| compound | symmetry | case | functional | result |
|---|---|---|---|---|
| CuGeSbTe | R3m | at the lattice parameters of CuGeAsTe | DFT (PBEsol) | lowest optical phonon at the zone centre (negative if imaginary) 26.19 cm⁻¹ |
| Ag2HgSiTe4 | I-42m | - | DFT (PBEsol) | lowest optical phonon at the zone centre (negative if imaginary) 22.71 cm⁻¹; mean lattice thermal conductivity at 300 K 1.075 W/(m K); lattice thermal conductivity across the c axis at 300 K 1.121 W/(m K); lattice thermal conductivity along the c axis at 300 K 0.983 W/(m K); mean lattice thermal conductivity at 300 K with a single isotope of each element 1.084 W/(m K) |
| Mn | R-3m | ε_biax = -2% in the (0001) plane | PET-OMAD-S (machine-learned potential) | lowest optical phonon at the zone centre (negative if imaginary) 128.1 cm⁻¹ |
| MgHgTe2 | Pmn21 | - | DFT-LDA | lowest optical phonon at the zone centre (negative if imaginary) 20.47 cm⁻¹ |
| B3N2P | I-4m2 | pressure: 9 GPa | DFT (PBEsol) | lowest optical phonon at the zone centre (negative if imaginary) 349.3 cm⁻¹ |
| Cu2NiW | P4/mmm | at the lattice parameters of WRu2Ni | PET-OMat-S (machine-learned potential) | lowest optical phonon at the zone centre (negative if imaginary) -68.16 cm⁻¹ |
| SrZnCdF6 | P312 | +2% biaxial strain in the (0001) plane | r2SCAN meta-GGA | lowest optical phonon at the zone centre (negative if imaginary) 54.49 cm⁻¹; mean electronic relative permittivity 2.210; long-wavelength refractive index (mean over directions) 1.486; birefringence (extraordinary less ordinary index) -0.049 |
| Pt4Ti3 | I4/mmm | - | r2SCAN meta-GGA | lowest optical phonon at the zone centre (negative if imaginary) 62.80 cm⁻¹ |